Calculated properties

- IrMn2N in #187: r²SCAN cell parameter a 2.651 Å, unit-cell parameter c 6.600 Å